Computed values

Within r2SCAN, Sr3Ag2Zn2 intermetallic [C2/m, No. 12] is found to have a plasma frequency of 3.46 eV, a Fermi velocity v_F (rms) of 4.57 ×10⁵ m/s, an interconnect figure of merit ρλ of 21.3 ×10⁻¹⁶ Ω m², a lowest Drude plasma frequency of 2.50 eV, a largest principal plasma frequency of 3.92 eV and a best-axis ρλ of 16.4 ×10⁻¹⁶ Ω m². rubidium iron ruthenium oxide (RbFeRu2O8) [C2/m, No. 12] was studied in r²SCAN+U, where its m_h* (∥ b) equals 1.0 m0 and its effective mass of holes in the a direction equals 1.5 m0.